With r²SCAN, we obtain for Pd3ScSi2 [C2/m] a nearest neighbours (Pd–Si) of 2.33 Å, a nearest neighbours (Sc–Pd) of 2.89 Å and a nearest neighbours (Sc–Si) of 2.94 Å. Calculations on Bi3CsSe5 [Pnma] with r2SCAN with spin–orbit coupling yield a valence spin splitting of 0.00 meV, a valence spin splitting coefficient α of 0.00 eV Å, a conduction spin splitting of 0.00 meV and a conduction spin splitting coefficient α of 0.00 eV Å. With r2SCAN+rVV10, we obtain for KAuBr4 [P21/c] a mean Bader charge (K) of 0.86 e, a mean Bader charge (Au) of 0.53 e and a mean Bader charge (Br) of -0.35 e. Calculations on CeK2Te4Y [P2/m] with r2SCAN+rVV10 yield an electrons per atom (filled shells, Te 5s) of 1.7, a band centre from the valence band top (filled shells, Te 5s) of -10.60 eV, an electrons per atom (filled shells, Te 5p) of 4.8 and a band centre from the valence band top (filled shells, Te 5p) of -2.19 eV. With r²SCAN, we obtain for H6LiTa2 [C2/m] a unscreened plasma energy of free electrons of 4.49 eV, a least unscreened plasma energy over polarisations of 0.54 eV, a lowest plasmon of 20.93 eV, a sunlight absorbed by an opaque piece of 52 %, a daylight through a 10 nm film of 30 % and a width of hyperbolic range of 0.96 eV. Calculations on nickel(III) sulfide (Ni2S3) [R-3c] with r²SCAN yield an absorption of a small sphere in water (400 to 700 nm) of 17 μm²/μm³ and an absorption of a small sphere in water (700 to 1350 nm) of 6.0 μm²/μm³. With r2SCAN with spin–orbit coupling, we obtain for lithium disilicate (Li2Si2O5) [Ccc2] a r2SCAN gap with the coupling of 5.95 eV. With r²SCAN, we obtain for HInTh [Cmcm] a plasma frequency of 2.74 eV, a rms Fermi velocity of 4.32 ×10⁵ m/s, a resistivity times mean free path of 30.5 ×10⁻¹⁶ Ω m², a lowest plasma frequency of 2.31 eV, a highest plasma frequency of 3.31 eV and a resistivity times mean free path along best axis of 22.7 ×10⁻¹⁶ Ω m².